Al3B3N3SbP2 in P31m, no. 157, +0.75% (0001) biaxial strain / HSE06 hybrid DFT / strain normal to the (0001) plane -0.200 %